First-principles data

Task: estimate the r²SCAN result for one added water molecule (whole or as two hydroxyls) in amorphous In-Zn oxide (In:Zn = 2:1) (charge 0, as two hydroxyls, with O bonded to Zn at 2.05 Å, In at 2.16 Å, In at 2.22 Å, and O bonded to Zn at 1.93 Å, In at 2.12 Å) (remark: a learned potential made the glass).
Answer: highest local vibrational mode frequency of the defect (harmonic, frozen host) 3305 cm^-1 and average net Bader charge on that O -1.28 e

Task: estimate the r²SCAN result for F on O's site in amorphous In-Ga oxide (In:Ga = 3:1) (charge +1, as a fluoride ion, with F bonded to In at 2.13 Å, In at 2.14 Å, Ga at 2.18 Å, In at 2.50 Å) (remark: a learned potential made the glass).
Answer: highest local vibrational mode frequency of the defect (harmonic, frozen host) 420 cm^-1 and Bader charge q_Bader of that F -0.80 e

Q: What does r²SCAN give for interstitial F in amorphous InGaZnO4 of low density (5.53 g/cm³) (charge -1, as a fluoride ion, with F bonded to Zn at 1.97 Å, In at 2.29 Å, Zn at 2.38 Å) (remark: a learned potential made the glass)?
A: The highest local vibrational mode frequency of the defect (harmonic, frozen host) is 376 cm^-1 and the Bader charge q_Bader of that F is -0.79 e.

Task: estimate the r²SCAN result for one added water molecule (whole or as two hydroxyls) in amorphous In-Ga-Zn oxide (In:Ga:Zn = 1:1:4) (charge 0, as two hydroxyls, with O bonded to Zn at 2.11 Å, In at 2.26 Å, and O bonded to Zn at 1.97 Å, Zn at 2.08 Å, Zn at 2.18 Å) (remark: a learned potential made the glass).
Answer: highest local vibrational mode frequency of the defect (harmonic, frozen host) 3577 cm^-1 and average net Bader charge on that O -1.29 e

Q: What does r²SCAN give for F_O in a-Ga2O3 (charge -1, as a fluoride ion, with two electrons trapped near it, with F bonded to Ga at 1.92 Å, Ga at 2.11 Å) (remark: a learned potential made the glass)?
A: The highest local vibrational mode frequency of the defect (harmonic, frozen host) is 406 cm^-1 and the Bader charge q_Bader of that F is -0.81 e.

Q: What does r²SCAN give for N on O's site in amorphous In-Ga oxide (In:Ga = 1:5) (charge -1, as a nitride ion, with N bonded to Ga at 1.85 Å, Ga at 1.88 Å, Ga at 1.94 Å, Ga at 2.10 Å) (remark: a learned potential made the glass)?
A: The highest local vibrational mode frequency of the defect (harmonic, frozen host) is 825 cm^-1 and the Bader charge q_Bader of that N is -1.65 e.

Q: What does r²SCAN give for N on O's site in amorphous In-Ga-Zn oxide (In:Ga:Zn = 1:4:1) (charge -1, as a nitride ion, with N bonded to Ga at 1.80 Å, Ga at 1.81 Å, Zn at 1.91 Å) (remark: a learned potential made the glass; in a larger cell the conduction band may take its electrons)?
A: The highest local vibrational mode frequency of the defect (harmonic, frozen host) is 832 cm^-1 and the Bader charge q_Bader of that N is -1.58 e.

Q: What does r²SCAN give for N on O's site in amorphous In-Ga-Zn oxide (In:Ga:Zn = 4:1:1) (charge -1, as a nitride ion, with N bonded to Ga at 2.00 Å, In at 2.14 Å, In at 2.14 Å, In at 2.18 Å) (remark: a learned potential made the glass)?
A: The highest local vibrational mode frequency of the defect (harmonic, frozen host) is 644 cm^-1 and the Bader charge q_Bader of that N is -1.56 e.

Q: What does r²SCAN give for F on O's site in amorphous In-Ga-Zn oxide (In:Ga:Zn = 5:1:6) (charge -1, as a fluoride ion, with two electrons trapped near it, with F bonded to Ga at 1.89 Å, In at 2.37 Å, In at 2.42 Å) (remark: a learned potential made the glass; in a larger cell the conduction band may take its electrons)?
A: The highest local vibrational mode frequency of the defect (harmonic, frozen host) is 392 cm^-1 and the Bader charge q_Bader of that F is -0.80 e.

Task: estimate the r²SCAN result for fluorine incorporated in place of oxygen in an amorphous oxide of In, Ga and Zn in the atomic ratio 3:1:1 (Q = +1, fluoride ion, CN = 2, F–Zn/F–In distances 2.05/2.18 Å) (remark: a learned potential made the glass).
Answer: highest local vibrational mode frequency of the defect (harmonic, frozen host) 362 cm^-1 and Bader charge q_Bader of that F -0.80 e

Task: estimate the r²SCAN result for N on O's site in amorphous In-Ga-Zn oxide (In:Ga:Zn = 10:1:1) (charge -1, as a nitride ion, with N bonded to Ga at 1.84 Å, Zn at 1.95 Å, In at 2.21 Å, In at 2.33 Å) (remark: a learned potential made the glass).
Answer: highest local vibrational mode frequency of the defect (harmonic, frozen host) 759 cm^-1 and Bader charge q_Bader of that N -1.55 e

Task: estimate the r²SCAN result for the Cl_O defect in a-Ga-Zn-O (Ga/Zn = 1/5) (charge -1, as a chloride ion, with two electrons trapped near it, with Cl bonded to Zn at 2.40 Å, Zn at 2.54 Å) (remark: a learned potential made the glass; the ion has left its site, so it's more like an interstitial near a neutral vacancy).
Answer: highest local vibrational mode frequency of the defect (harmonic, frozen host) 231 cm^-1 and Bader charge q_Bader of that Cl -0.70 e

Q: What does r²SCAN give for interstitial F in amorphous In2O3 (charge -1, as a fluoride ion, with F bonded to In at 2.29 Å, In at 2.31 Å, In at 2.35 Å) (remark: a learned potential made the glass)?
A: The highest local vibrational mode frequency of the defect (harmonic, frozen host) is 290 cm^-1 and the Bader charge q_Bader of that F is -0.81 e.

Task: estimate the r²SCAN result for interstitial F in amorphous In-Ga-Zn oxide (In:Ga:Zn = 2:3:1) (charge -1, as a fluoride ion, with F bonded to Ga at 2.02 Å, Zn at 2.11 Å) (remark: a learned potential made the glass).
Answer: highest local vibrational mode frequency of the defect (harmonic, frozen host) 348 cm^-1 and Bader charge q_Bader of that F -0.81 e

Q: What does r²SCAN give for N on O's site in amorphous In-Ga-Zn oxide (In:Ga:Zn = 2:1:1) (charge -1, as a nitride ion, with N bonded to Ga at 1.84 Å, Ga at 1.85 Å, Ga at 1.88 Å, Zn at 2.04 Å) (remark: a learned potential made the glass)?
A: The highest local vibrational mode frequency of the defect (harmonic, frozen host) is 812 cm^-1 and the Bader charge q_Bader of that N is -1.64 e.

Q: What does r²SCAN give for chlorine incorporated in place of oxygen in an amorphous oxide of In, Ga and Zn in the atomic ratio 1:3:6 (charge -1, as a chloride ion, with two electrons trapped near it, with Cl bonded to Zn at 2.39 Å, Zn at 2.46 Å, Zn at 2.57 Å) (remark: a learned potential made the glass; the ion has left its site, so it's more like an interstitial near a neutral vacancy)?
A: The highest local vibrational mode frequency of the defect (harmonic, frozen host) is 237 cm^-1 and the Bader charge q_Bader of that Cl is -0.67 e.